Calculated properties

crystal	case	method	remark	result
amorphous SiBCN network in which 8% of the atoms are hydrogen (simulation cell Si<sub>28</sub>B<sub>24</sub>N<sub>54</sub>C<sub>8</sub>H<sub>10</sub>)	reaction B-C + CH3OH → B-OCH3 + H-C of one molecule with one B-C bond, at one 1.53 Å bond picked for a low transition state, with the attacked B bonded to 2 N and 1 C, and the leaving C to 2 B and 2 Si at angles of 86°, 113° and 129° to the bond, at the transition state	r2SCAN+rVV10	the glass is a bond-switching model	partial charge of the attacked boron from Bader analysis 2.24 e; Bader charge on the leaving C atom -2.49 e; q<sub>Bader</sub>(O of the molecule) -1.25 e; net Bader charge on the transferring H 0.46 e
sp²-bonded a-BN	reaction B-N + H2S → B-SH + H-N of one molecule with one B-N bond, reactant complex, one representative bond of original length 1.46 Å between the attacked B (bound to 3 N) and the leaving N (bound to 3 B, at 121° and 129° to the bond)	r2SCAN+rVV10	the glass is a bond-switching model	partial charge of the attacked boron from Bader analysis 2.26 e; Bader charge on the leaving N atom -2.26 e; q<sub>Bader</sub>(S of the molecule) -0.03 e; net Bader charge on the transferring H -0.01 e